Calculated properties

We ran LDA on orthorhombic ordered Hf0.5Zr0.25Ti0.25O2 (space group #25) (at 3 gigapascals) and found that its me* is 2.02 m0.
We ran r²SCAN+SOC on YInF6 (space group P4/mmm) and found that its me* is 0.59 m0.
We ran PBEsol on monoclinic ordered Ge2.5Si0.5N4 (space group #6) (uniaxial [010] strain of +1%, laterally clamped) and found that its me* is 0.28 m0.
When GeTi3O8 (space group C2/m) is calculated with r²SCAN, the me* is 0.84 m0.
When monoclinic GeSi2O6 (space group #5) (+0.5% (100) biaxial strain) is calculated with PBE, the me* is 0.55 m0.
We ran MS2 on Sn3SiC4 (space group P-43m) (remark: doubtful: the k-points may have missed a band edge, or a crossing of bands) and found that its me* is 0.60 m0.
When rhombohedral ordered AlP0.5As0.5 (space group #160) is calculated with PBE, the me* is 0.32 m0.
When A-type yttrium(III) oxide (+1% equibiaxial strain in (0001), other strain components zero) is calculated with PBE, the me* is 0.80 m0.
When a two-dimensional structure of ordered MoS1.5Se0.5 (+0.75% uniaxial strain along the shortest lattice vector) is calculated with r²SCAN, the me* is 0.45 m0.
When trigonal ordered WS0.5Se0.5Te (space group #156) (-3% (0001) biaxial strain) is calculated with GLLB-SC, the me* is 0.50 m0.
When K6HgTe4 (space group P63mc) is calculated with PW91, the me* is 0.29 m0.
We ran LDA on HfZrO4 (space group P-4m2) (on the lattice of HfTiO4) (remark: doubtful: the result may have an error that comes from the set-up or the analysis) and found that its me* is 0.86 m0.
When orthorhombic ordered SnS0.5Se0.5 (space group #38) is calculated with LDA, the me* is 0.21 m0.
We ran vdW-DF-C09 on TaNbV2O10 (space group Pm) (remark: doubtful) and found that its me* is 1.63 m0.
We ran LDA on GaAl3N4 (space group P-43m) (+5.4% shear strain between [001] and [110]) and found that its me* is 0.40 m0.
When anti-Ruddlesden-Popper Ca4Sb2O (-0.8% (001) biaxial strain) is calculated with PBEsol, the me* is 0.19 m0.
When GaInO3 (space group R32) (+0.75% uniaxial strain along [0001]) is calculated with PBEsol, the me* is 0.18 m0.
We ran PBEsol on monoclinic tantalum vanadium molybdenum oxide TaVMoO8 (space group #8) and found that its me* is 1.12 m0.
When trigonal GeSi5 (space group #156) (-1% (0001) biaxial strain) is calculated with GFN1-xTB (tight binding) (remark: doubtful), the me* is 0.48 m0.
We ran PBE on trigonal cesium gold oxide CsAu3O2 (space group #164) (-0.75% (10-10) biaxial strain) (remark: doubtful) and found that its me* is 1.78 m0.
When rhombohedral PbCdSSe (space group #160) (-1.5% (0001) biaxial strain) is calculated with vdW-DF-C09 (remark: doubtful), the me* is 0.29 m0.
We ran rev-vdW-DF2 on orthorhombic AlBN2 (space group #25) (at 2 gigapascals) and found that its me* is 0.46 m0.
When tetragonal ordered Ba0.5Sr0.5HfO3 (space group #123) (-0.5% uniaxial deformation along [001]) is calculated with PBE, the me* is 0.48 m0.
We ran r²SCAN on monoclinic sodium lead oxide Na4PbO3 (space group #9) and found that its me* is 1.54 m0.